DFT results

| Compound | Symmetry | Case | Functional | Remark | Formation enthalpy [eV atom⁻¹] | experimental value |
|---|---|---|---|---|---|---|
| Au4MnHf | C2/m | - | r²SCAN+rVV10 | - | -0.5 | - |
| ZnHg4S4Te | Imm2 | - | DFT-r2SCAN | - | -0.3 | - |
| PbGe3 | C2/m | - | DFT-HSE06 | - | 0.2 | - |
| HfCaSi2O7 | C2 | - | r²SCAN+D3(BJ) | - | -3.4 | - |
| LiScSSe | P3m1 | - | mBEEF | - | -1.9 | - |
| SnCuBaSb | Cmcm | - | DFT (LDA) | doubtful: it includes the strain energy of another functional's geometry | -0.5 | - |
| Hf4SnS6Se4 | P3m1 | - | HSE06+D3(BJ) | doubtful: it includes the strain energy of another functional's geometry | -1.5 | - |
| P2SSe2 | Immm | - | MACE-MPA-0 (machine-learned potential) | - | 0.1 | - |
| NiPSe | P3m1 | - | MS2 | doubtful: it includes the strain energy of another functional's geometry | -0.1 | - |
| Cd3MgSe3Te | P3m1 | - | PET-MAD-S 1.6 (machine-learned potential) | - | -0.8 | - |
| TaW3N4 | Amm2 | - | mBEEF | doubtful: it includes the strain energy of another functional's geometry | -0.3 | - |
| NbV2Pd3 | P4/mmm | - | DFT-r2SCAN | - | -0.2 | - |
| AlInV2O8 | C2/m | - | AM05 | - | -2.4 | - |
| Mo4WRu3 | I4/mmm | - | DFT-PBEsol | - | 0.2 | - |
| Na3KS2 | P-4m2 | - | DFT (LDA) | doubtful: it includes the strain energy of another functional's geometry | -1.1 | - |
| β-GaS | P63/mmc | started as P63/mmc | r²SCAN+D3(BJ) | - | -0.8 | formation enthalpy -50 kcal/mol (298 K) |
| Ca3Ga2P4 | C2/c | - | DFT-PBEsol | - | -0.9 | - |
| kesterite SnZnAgCuS4 | - | - | GAM | - | -0.3 | - |
| In2SnTe | I-42d | - | GAM | - | -0.1 | - |
| Sn2Ge3 | C2/m | - | DFT-PBEsol | - | 0.0 | - |
| GaGeP | P3m1 | - | optPBE-vdW | - | -0.3 | - |
| AuPtCaSr | F-43m | - | DFT-PBEsol | - | -0.7 | - |
| Ga4NAs2Sb | I-42m | - | DFT-r2SCAN | - | -0.3 | - |
| GaAl4P3Se3 | Pmm2 | - | DFT-PBEsol | - | -0.6 | - |